Calculated properties

| crystal | space group | case | functional | remark | work function Φ [eV] |
|---|---|---|---|---|---|
| Ni3Zn2Ga | P4/mmm | (110) surface, 3.9 Å film | DFT (LDA) | - | 4.71 |
| CuSnO2 | P4mm | sheet, 2 layers | DFT (LDA) | doubtful | 5.58 |
| (11-20)-oriented ZrHf surface | P-6m2, #187 | 9.5-Å-thick slab | AM05 | - | 2.55 |
| Ti2Te2P | R-3m, #166 | two-dimensional crystal, 1L | optB88-vdW | - | 5.08 |
| Ta2PdS6 | - | two-dimensional crystal | DFT (r2SCAN) | - | 5.61 |
| (010)-oriented Fe2SbAsS2 surface | P-1, #2 | 16.1-Å-thick slab | WC | doubtful | 4.48 |
| (001)-oriented AlZr2N3 surface | I4/mmm, #139 | 13.3-Å-thick slab | revPBE | - | 0.66 |
| Ti2CSn MAX phase | P63/mmc | (11-20) surface, 4.8 Å film | DFT-PBE | - | 3.46 |